Within r2SCAN ΔSCF on r2SCAN+rVV10 geometries, an O atom (bonded to C, and to Si of the surface; accepting an H bond from O) of intact adsorbed acetylacetone (enol) on adsorbate-free (111) surface of CoSi2 with Si/Co/Si as its top three atomic layers (adsorbed at a surface density of 0.91 × 10¹⁴ per cm²) (remark: not checked against measurements) is found to have a core-level O 1s binding-energy shift (relative to O bonded to C in gaseous Hacac, after adding the adsorbate-free surface's work function) of -0.73 eV, an initial-state part of the O 1s shift (relative to O bonded to C in gaseous Hacac, after adding the adsorbate-free surface's work function) of 1.90 eV and a final-state (screening) part of the O 1s shift (relative to O bonded to C in gaseous Hacac, after adding the adsorbate-free surface's work function) of -2.63 eV.
A nitrogen–vacancy defect pair (NC–VSi) in 4H-carborundum (lowest-energy configuration for each charge state) was studied in DD-r2SCAN (remark: its two charges lie on unlike sites or axes; not checked against measurements), where its E(0/−1) - E_VBM equals 1.69 eV, its pressure coefficient of the (0/-1) charge transition level with respect to the valence band edge equals -3 meV/GPa and its pressure coefficient of EC − ε(0/-1) equals 6 meV/GPa.
the reaction Mo(C6H6)2* → Mo(cyclo[CCHCHCHCHCH])(C6H6)* + H* on Mo(110) precovered with 1.1 C6H6 per nm² (supercell area of 1.75 nm²) was studied in harmonic transition-state theory on RPBE//rev-vdW-DF2 (remark: any barrier to entering the layer is left out; may be too fast, as any rise to the separated fragments isn't counted), where its log10 of the reactive sticking coefficient at 300 °C, neglecting site blocking by the layer equals -10.7.
Within ωB97X-D3(BJ), gaseous ZnS (name: zinc monosulfide) is found to have an internuclear separation R(Zn–S) of 2.049 angstrom.
Within HSE06-D3(BJ)//r2SCAN+rVV10 with a ωB97M-V cluster correction, the reaction NH3(g) → NH2* + H* (dissociative adsorption) at the two atoms of one dimer (bare Si and bare Si) on Si(001) 2x1 (rest of the surface covered with Cl) (cell area 2.36 nm²) (remark: not checked against measurements) is found to have an E(pre-reaction complex) − E(surface) − E(gas-phase reactant) of -2.03 eV and a reaction energy ΔEr with respect to the isolated reactants of -2.68 eV.
Within binary-encounter-Bethe (BEB) theory on Hartree-Fock orbitals with an ωB97M-V threshold, gaseous Zn(NCO)2 (name: bis(isocyanato)zinc) (remark: not checked against measurements) is found to have an ionization rate constant Kiz for Maxwellian electrons at Te = 2 eV of 1.3e-16 m³/s, an ionization rate constant Kiz for Maxwellian electrons at Te = 3 eV of 1.3e-15 m³/s, an ionization rate constant Kiz for Maxwellian electrons at Te = 5 eV of 9.4e-15 m³/s and an ionization rate constant Kiz for Maxwellian electrons at Te = 10 eV of 5.7e-14 m³/s.
Mo cluster with 6 atoms on Cu(100) (lowest-energy isomer identified, without surface reaction) was studied in GGA-PBEsol (remark: the same calculation in r2SCAN+rVV10 missed its lab check), where its energy gain per atom on clustering of isolated adatoms (positive if clustering is favourable) equals 2.33 eV, its excess energy per atom relative to the bulk metal equals 1.63 eV, its average energy per atom needed to remove all atoms of the cluster from the surface to vacuum as free atoms equals 5.49 eV, its E_4 + E_2 − EN (adsorbed clusters, N the total number of atoms) equals 1.75 eV and its E_3 + E_3 − EN (adsorbed clusters, N the total number of atoms) equals 2.70 eV.
a 5-layer stack of WSe2 in AbA BcB CaC BcB CaC stacking (stacking listed bottom to top, anions in uppercase) was studied in rev-vdW-DF2 (remark: not checked against measurements), where its interplanar spacing across the van der Waals gap between layers 1 and 2 from the bottom equals 3.184 angstrom, its interplanar spacing across the van der Waals gap between layers 2 and 3 from the bottom equals 3.184 angstrom, its interplanar spacing across the van der Waals gap between layers 3 and 4 from the bottom equals 3.186 angstrom and its interplanar spacing across the van der Waals gap between layers 4 and 5 from the bottom equals 3.186 angstrom.